{"formula": "Hf3Ni4Bi2Sb2", "sg": "I-42m", "case": "at 300 K", "xc": "DFT-r2SCAN", "lattice thermal conductivity κL in the a direction [W/mK]": 7.8, "lattice thermal conductivity κl in the b direction [W/mK]": 7.8, "LTC along the c-axis [W/mK]": 7.6}
{"formula": "Hg3BeTe4", "sg": "P-43m", "case": "at 300 K", "xc": "r2SCAN+rVV10", "lattice thermal conductivity [W/mK]": 0.74, "lattice thermal conductivity κl in the absence of isotopic disorder [W/mK]": 0.75, "lattice contribution to the thermal conductivity with 100 nm grains [W/mK]": 0.54, "lattice heat diffusivity [mm²/s]": 0.59, "CV/V [MJ/(m³ K)]": 1.26, "specific-heat-weighted anharmonic phonon linewidth in percent of frequency": 6.8}